With HSE06-D3//r2SCAN+rVV10, we obtain for H2 adsorbed on hydroxylated rutile SnO2(110), with 4.7 terminal OH and 4.7 bridging OH per nm² (coverage 0.78 per nm², intact) (remark: not checked against measurements; depends on the slab's thickness) an adsorption energy (negative if bound) of -0.09 eV.
Calculations on CH3 adsorbed on the (111) face of iridium with an existing adlayer of 1.9 EtCp/nm² (lateral cell area: 1.61 nm²) with RPBE//rev-vdW-DF2 (remark: the same calculation in rev-vdW-DF2 missed its lab check on clean surfaces) yield an adsorption energy E_ads (negative = bound) of -1.83 eV.
Calculations on InMe3 adsorbed on bare wurtzite ZnO(10-10) (coverage 0.75 per nm², intact) with RPBE-D3//r2SCAN+rVV10 (remark: not checked against measurements; partly dissociated, with a bond stretched by over 18%; at best metastable, as a reacted form is lower in r2SCAN+rVV10) yield an adsorption energy (negative if bound) of -1.80 eV.
Calculations on Ru(EtCp)2 adsorbed on hydroxylated anatase TiO2(001), with 4.7 terminal OH per nm² (non-dissociative adsorption, θ = 0.78 nm⁻²) with RPBE-D3//r2SCAN+rVV10 (remark: not checked against measurements; the real surface's reconstruction is left out) yield an adsorption energy (negative if bound) of -1.18 eV.
With r2SCAN+rVV10//rev-vdW-DF2, we obtain for cyclo[CH(SiI3)CHCHCHCH] adsorbed on Si-terminated Mo3Si(110) (remark: the same calculation in rev-vdW-DF2 missed its lab check) an adsorption energy E_ads (negative = bound) of -2.31 eV and an E_f (vs. HI(g), SiH4(g), CH4(g), H2(g)) of 2.18 eV.
With HSE06-D3//r2SCAN+rVV10, we obtain for the HBr/monoclinic HfO2(-111) adsorption system, bare surface (non-dissociative adsorption, θ = 0.76 nm⁻²) (remark: not checked against measurements; at best metastable, as a reacted form is lower in r2SCAN+rVV10) an adsorption energy (negative if bound) of -0.53 eV.
Calculations on hexafluoroacetylacetone (enol) adsorbed on AlN(0001), with NH2 on three in four of the top Al atoms and NH3 on the rest (non-dissociative adsorption, θ = 1.00 nm⁻²) with rev-vdW-DF2//r2SCAN+rVV10 (remark: not checked against measurements; the slab has an unscreened polarization field; at best metastable, as a reacted form is lower in r2SCAN+rVV10) yield an adsorption energy (negative if bound) of -0.57 eV.
With RPBE//rev-vdW-DF2, we obtain for Hf(N(CH3)2)4 adsorbed on Hf/N-terminated HfN(100) (remark: the same calculation in rev-vdW-DF2 missed its lab check; the program warned about an electronic state) an adsorption energy E_ads (negative = bound) of -0.12 eV and a formation energy relative to Hf(s), CH4(g), NH3(g) and H2(g) of 7.41 eV.
With rev-vdW-DF2, we obtain for Si2H6 on Br-precovered Mo(110) (6.2 Br/nm²) (lateral cell area: 1.12 nm²) (remark: this method missed its lab check on clean surfaces; an adsorbed state may be short-lived; only a state on top of the layer, and a chemisorbed one may have been missed; it may split as it lands) an adsorption energy E_ads (negative = bound) of -0.34 eV.
Calculations on HfCl4 precursor or reactant on an unpassivated cubic TaN (100) surface, distorted (non-dissociative adsorption, θ = 0.65 nm⁻²) with RPA@PBEsol//r2SCAN+rVV10 (remark: not checked against measurements; the thin slab distorts; the surface is metastable, as it has a lower form) yield an adsorption energy (negative if bound) of -3.85 eV.
Calculations on Ta(NtBu)(NEt2)3 adsorbed on Si(100)-(2×1), with one H on each dimer atom (non-dissociative adsorption, θ = 0.42 nm⁻²) with r2SCAN+rVV10 (remark: not checked against measurements) yield an adsorption energy (negative if bound) of -0.74 eV.
Calculations on HfCl4(ads) on TiN(111) with oxygen termination (1 ML, next nitrogen sites) and an H:O ratio of 1:3 in the terminating layer, H being bound to O (non-dissociative adsorption, θ = 1.08 nm⁻²) with r2SCAN+rVV10 in VASP (remark: not checked against measurements; an idealized termination) yield an adsorption energy (negative if bound) of -1.39 eV.